crystal, space group, theory, result
C13H21ClO4, P-1, r2SCAN+rVV10, main component Vzz of the EFG tensor at Cl 33.1 ×10²¹ V/m²; Cl-site field-gradient asymmetry parameter 0.01; modulus of the chlorine nuclear quadrupole coupling e²Qq/h 65.3 MHz; maximum chlorine nuclear quadrupole resonance (NQR) frequency 32.7 MHz
W2IrB2, P4/mbm, DFT-r2SCAN, volume per atom 11 A^3/atom